DFT results

GGA-PBEsol gives the band of the O-H stretch of weakly hydrogen-bonded OH bonded to Si (the higher in wavenumber of 2 such; 2 modes per cell) at the reacting site before the step O-H* + SiMe2(NMe2)2 → O-SiMe2(NMe2)* + HNMe2 on OH-terminated α-cristobalite SiO2(101) with 4.9 single Si-OH groups per nm² (1.6 nm² cell) a mean length of the stretching bonds of 0.979 Å.